## Al2As4Ca3 in C2/c, no. 15
r2SCAN results
electronic permittivity: 8.44
ionic permittivity: 9.24
refractive index: 2.91
birefringence: 0.149
reflectance below the gap: 0.238
electronic polarisability: 37.0 Å³ per formula unit

## Mg2MnO8P2 in P21/c, no. 14
r2SCAN+U and HSE06 results
electronic permittivity: 2.46
ionic permittivity: 3.34
refractive index: 1.57
birefringence: 0.021
reflectance below the gap: 0.049
electronic polarisability: 12.9 Å³ per formula unit

## K2CuF4 (potassium tetrafluorocuprate(II)) in Cmce, no. 64
HSE06 results
electronic permittivity: 2.09
refractive index: 1.45
birefringence: 0.006
reflectance below the gap: 0.033
electronic polarisability: 6.89 Å³ per formula unit

## BaNd2S5Zn in I4/mcm, no. 140
r2SCAN results
electronic permittivity: 6.43
ionic permittivity: 13.9
refractive index: 2.53
birefringence: 0.051
reflectance below the gap: 0.189
electronic polarisability: 32.6 Å³ per formula unit

## Ba6SSe3Te2 in C2/m, no. 12
HSE06 results
electronic permittivity: 4.83
refractive index: 2.20
birefringence: 0.005
reflectance below the gap: 0.140
electronic polarisability: 60.8 Å³ per formula unit

## Br4ORb6 in R-3c, no. 167
HSE06 results
electronic permittivity: 2.55
refractive index: 1.60
birefringence: 0.008
reflectance below the gap: 0.053
electronic polarisability: 32.0 Å³ per formula unit

## Ca2MnO4 in Cmce
r2SCAN+U and HSE06 results
electronic permittivity: 4.95
ionic permittivity: 16.7
refractive index: 2.23
birefringence: 0.057
reflectance below the gap: 0.144
electronic polarisability: 10.9 Å³ per formula unit

## Se2TeZn3 in Cc, no. 9
r2SCAN and r2SCAN+rVV10 results
electronic permittivity: 6.94
ionic permittivity: 2.87
refractive index: 2.63
birefringence: 0.006
reflectance below the gap: 0.202
electronic polarisability: 23.1 Å³ per formula unit

## LaPSSr in R3m, no. 160
r2SCAN and r2SCAN+rVV10 results
electronic permittivity: 7.20
ionic permittivity: 11.6
refractive index: 2.68
birefringence: 0.207
reflectance below the gap: 0.209
electronic polarisability: 17.9 Å³ per formula unit

## Ag2CdS3SeSi in Cm, no. 8
HSE06 results
electronic permittivity: 5.71
refractive index: 2.39
birefringence: 0.055
reflectance below the gap: 0.168
electronic polarisability: 26.9 Å³ per formula unit

## CaTa2O6 (calcium metatantalate) in C2/m, no. 12
r2SCAN results
electronic permittivity: 3.71
ionic permittivity: 9.07
refractive index: 1.93
birefringence: 0.178
reflectance below the gap: 0.100
electronic polarisability: 14.0 Å³ per formula unit

## O6Sc3Ti in P-1, no. 2
HSE06 results
electronic permittivity: 4.15
refractive index: 2.04
birefringence: 0.018
reflectance below the gap: 0.117
electronic polarisability: 14.3 Å³ per formula unit

## InCl (indium monochloride) in Cmcm, no. 63
HSE06 results
electronic permittivity: 6.09
refractive index: 2.47
birefringence: 0.323
reflectance below the gap: 0.179
electronic polarisability: 8.45 Å³ per formula unit

## o-silicon diphosphide in Pnma, no. 62
HSE06 results
electronic permittivity: 8.10
refractive index: 2.85
birefringence: 0.542
reflectance below the gap: 0.230
electronic polarisability: 10.4 Å³ per formula unit

## B6Ba2O12Zn in P-1, no. 2
r2SCAN results
electronic permittivity: 2.76
ionic permittivity: 4.25
refractive index: 1.66
birefringence: 0.115
reflectance below the gap: 0.062
electronic polarisability: 22.9 Å³ per formula unit

## MgIn2Te4 (magnesium indium telluride) in P-42m, no. 111
r2SCAN and r2SCAN+rVV10 results
electronic permittivity: 7.68
ionic permittivity: 2.89
refractive index: 2.77
birefringence: 0.048
reflectance below the gap: 0.221
electronic polarisability: 40.5 Å³ per formula unit

## Gd5Mo2O12 in P1, no. 1
r2SCAN+U and HSE06 results
electronic permittivity: 4.60
ionic permittivity: 12.1
refractive index: 2.14
birefringence: 0.320
reflectance below the gap: 0.133
electronic polarisability: 34.1 Å³ per formula unit

## Se3SnSr2 in C2/c, no. 15
r2SCAN and r2SCAN+rVV10 results
electronic permittivity: 7.28
ionic permittivity: 40.9
refractive index: 2.70
birefringence: 0.325
reflectance below the gap: 0.211
electronic polarisability: 28.7 Å³ per formula unit

## SbTeI (antimony telluride iodide) in C2/m, no. 12
r2SCAN and r2SCAN+rVV10 results
electronic permittivity: 10.9
ionic permittivity: 32.3
refractive index: 3.30
birefringence: 1.054
reflectance below the gap: 0.286
electronic polarisability: 19.6 Å³ per formula unit

## α-bismuth tetratitanate
r2SCAN results
electronic permittivity: 6.02
ionic permittivity: 50.1
refractive index: 2.45
birefringence: 0.133
reflectance below the gap: 0.177
electronic polarisability: 31.2 Å³ per formula unit

## InO5SrTa in C2/c, no. 15
HSE06 results
electronic permittivity: 3.73
refractive index: 1.93
birefringence: 0.051
reflectance below the gap: 0.101
electronic polarisability: 13.6 Å³ per formula unit

## Ge2O5Sr in P-1, no. 2
HSE06 results
electronic permittivity: 3.44
refractive index: 1.86
birefringence: 0.051
reflectance below the gap: 0.090
electronic polarisability: 10.3 Å³ per formula unit

## rock salt caesium chloride
HSE06 results
electronic permittivity: 2.34
refractive index: 1.53
birefringence: 0.000
reflectance below the gap: 0.044
electronic polarisability: 6.10 Å³ per formula unit
measured: refractive index = 1.534 (at 589 nm, 6-coordinate polymorph); CsCl (Pm-3m): electronic permittivity = 2.62 (optical frequencies)

## Fe3Ge2V2 in R3m, no. 160
HSE06 results
electronic permittivity: 27.1
refractive index: 5.21
birefringence: 0.174
reflectance below the gap: 0.459
electronic polarisability: 18.5 Å³ per formula unit